Simulation summary

Compound  System  Functional  Remark  Energy of adsorption before reaction, with negative values for bound states [eV]  Reaction energy after desorption of the gaseous product, relative to the separated reactants [eV]  Overall reaction energy at the best site found, separated reactants to separated products [eV]  Reaction energy to the adsorbed product state, referenced to the separated reactants, before desorption [eV]  Energy required to desorb the gaseous product [eV]
α-cristobalite SiO2(101) with 4.9 NH2 per nm²  reaction N-H* + Hf(NEtMe)4 → N-Hf(NEtMe)3* + HNEtMe (first ligand exchange), 1.63 nm² cell  r2SCAN+rVV10  not checked against measurements; the surface is metastable, as it has a lower form  -0.97  -0.73  -0.91  -0.96  0.23